orthorhombic BiAgNb6 in Cmcm was studied in r2SCAN, where its D_calc equals 8.95 g/cm3, its E_hull (compound itself excluded from the hull) equals 70 meV/atom, its cohesive energy of the solid equals 5.42 eV/atom and its electronic density of states at the Fermi level N(EF) equals 0.73 per eV per atom.